amorphous SiO<sub>2</sub> after drying, with exposed, strained Si and a free OH coverage of 1.4 per nm², reaction PCl3 → PCl2* + Cl* (opening one of the surface's Si-O bonds), 1.45 nm² slab cell, gas phase at 10 Pa / transition-state theory on optB88-vdW//r2SCAN+rVV10 (remark: r2SCAN+rVV10 missed its lab check on sticking probabilities; one patch of a glass that a learned potential made; the slab has a lower form) / activation energy of the reaction from the adsorbed state, from the local Arrhenius slope at 250 °C 0.61 eV / log10 k<sub>fwd</sub> (k<sub>fwd</sub> in s⁻¹, adsorbed reactant) at 250 °C 5.5 / log10 of the reverse rate constant in s⁻¹ at 250 °C -0.7 / log10 of the forward turnover frequency in s⁻¹ at 250 °C, neglecting the reverse reaction 0.0